First-principles data

We ran r²SCAN+rVV10//rev-vdW-DF2 on Ru(10-15) slab with a CH<sub>3</sub>O adsorbate layer (lateral cell area: 1.35 nm²) (remark: a forced packing, past saturation) and found that its adlayer formation energy per adsorbate at 11.8 nm⁻², from CH<sub>4</sub>(g), H<sub>2</sub>O(g) and H<sub>2</sub>(g) is 0.97 eV.

We ran RPBE//rev-vdW-DF2 on an adlayer of Cp on Hf/N-terminated HfN(100) (1.03 nm² cell) (remark: not checked against measurements; the program warned about an electronic state) and found that its E<sub>form</sub> per adsorbate (mean, 2.9 nm⁻², reference states CH<sub>4</sub>(g), H<sub>2</sub>(g)) is 5.97 eV and its E<sub>form</sub> per adsorbate (mean, 3.9 nm⁻², reference states CH<sub>4</sub>(g), H<sub>2</sub>(g)) is 6.17 eV.

We ran optB88-vdW//rev-vdW-DF2 on SiCl adlayer on Si-terminated TiSi<sub>2</sub> (C54) (111) (lateral cell area: 1.36 nm²) (remark: not checked against measurements; the surface itself rearranges; at best metastable in rev-vdW-DF2) and found that its adlayer formation energy per adsorbate at 5.9 nm⁻², from SiH<sub>4</sub>(g), HCl(g) and H<sub>2</sub>(g) is -1.19 eV and its adlayer formation energy per adsorbate at 11.0 nm⁻², from SiH<sub>4</sub>(g), HCl(g) and H<sub>2</sub>(g) is -0.76 eV.

We ran optB88-vdW//rev-vdW-DF2 on an adlayer of CH3C on Al-terminated Al3Ta(110) (1.4 nm² cell) (remark: not checked against measurements; the surface itself rearranges) and found that its E<sub>form</sub> per adsorbate (mean, 7.2 nm⁻², reference states CH<sub>4</sub>(g), H<sub>2</sub>(g)) is 2.27 eV and its E<sub>form</sub> per adsorbate (mean, 12.9 nm⁻², reference states CH<sub>4</sub>(g), H<sub>2</sub>(g)) is 3.20 eV.

We ran rev-vdW-DF2 on an adlayer of atomic C on Ni/Si-terminated NiSi(111) (1.16 nm² cell) (remark: not checked against measurements; lies above a mixture of thinner and denser layers in rev-vdW-DF2) and found that its E<sub>form</sub> per adsorbate (mean, 3.5 nm⁻², reference states CH<sub>4</sub>(g), H<sub>2</sub>(g)) is 2.07 eV.

When an adlayer of SiH on Si-terminated Mo5Si3(110) (1.01 nm² cell) is calculated with r²SCAN+rVV10//rev-vdW-DF2 (remark: not checked against measurements; at best metastable in rev-vdW-DF2), the E<sub>form</sub> per adsorbate (mean, 17.9 nm⁻², reference states SiH<sub>4</sub>(g), H<sub>2</sub>(g)) is 0.27 eV.

When an adlayer of CHC on Al/Co-terminated CoAl(110) (0.91 nm² cell) is calculated with optB88-vdW//rev-vdW-DF2 (remark: not checked against measurements; lies above a mixture of thinner and denser layers in rev-vdW-DF2), the E<sub>form</sub> per adsorbate (mean, 2.2 nm⁻², reference states CH<sub>4</sub>(g), H<sub>2</sub>(g)) is 2.40 eV and the E<sub>form</sub> per adsorbate (mean, 3.3 nm⁻², reference states CH<sub>4</sub>(g), H<sub>2</sub>(g)) is 2.37 eV.

When I-covered tetragonal MoSi<sub>2</sub>(112) surface with Si termination (atomic I adlayer) (lateral cell area: 1.24 nm²) is calculated with RPBE//rev-vdW-DF2 (remark: not checked against measurements; the surface itself rearranges), the adlayer formation energy per adsorbate at 5.6/nm², with gas-phase I2 as the reference state is -0.94 eV, the adlayer formation energy per adsorbate at 6.5/nm², with gas-phase I2 as the reference state is -0.78 eV, the adlayer formation energy per adsorbate at 7.3/nm², with gas-phase I2 as the reference state is -0.67 eV, the adlayer formation energy per adsorbate at 8.1/nm², with gas-phase I2 as the reference state is -0.51 eV, the adlayer formation energy per adsorbate at 8.9/nm², with gas-phase I2 as the reference state is -0.30 eV and the adlayer formation energy per adsorbate at 9.7/nm², with gas-phase I2 as the reference state is -0.15 eV.

We ran RPBE//rev-vdW-DF2 on Pt(111) slab with a SiH adsorbate layer (lateral cell area: 1.29 nm²) (remark: the surface itself rearranges; may be far too high, as forms that rebuild the surface were set aside) and found that its E<sub>form</sub> per adsorbate (mean, 7.8 nm⁻², reference states SiH<sub>4</sub>(g), H<sub>2</sub>(g)) is -1.44 eV.

We ran r²SCAN+rVV10//rev-vdW-DF2 on cyclopentadienyl on the Ni(111) surface (lateral cell area: 0.85 nm²) (remark: not checked against measurements; at best metastable in rev-vdW-DF2; a forced packing, past saturation) and found that its E<sub>form</sub> per adsorbate (mean, 4.7 nm⁻², reference states CH<sub>4</sub>(g), H<sub>2</sub>(g)) is 6.08 eV.

When adsorbed OH on Si-terminated PtSi(011), with lattice axes ordered b < a < c (lateral cell area: 1.58 nm²) is calculated with optB88-vdW//rev-vdW-DF2 (remark: not checked against measurements; the surface itself rearranges; lies above a mixture of thinner and denser layers in rev-vdW-DF2; may be far too high, as forms that rebuild the surface were set aside), the E<sub>form</sub> per adsorbate (mean, 10.8 nm⁻², reference states H<sub>2</sub>O(g), H<sub>2</sub>(g)) is -1.02 eV and the E<sub>form</sub> per adsorbate (mean, 12.0 nm⁻², reference states H<sub>2</sub>O(g), H<sub>2</sub>(g)) is -0.95 eV.

We ran rev-vdW-DF2 on OH/TaSi<sub>2</sub>(10-12) adlayer system with Si termination (lateral cell area: 1.53 nm²) (remark: not checked against measurements) and found that its E<sub>form</sub> per adsorbate (mean, 0.7 nm⁻², reference states H<sub>2</sub>O(g), H<sub>2</sub>(g)) is -1.17 eV and its E<sub>form</sub> per adsorbate (mean, 2.0 nm⁻², reference states H<sub>2</sub>O(g), H<sub>2</sub>(g)) is -1.16 eV.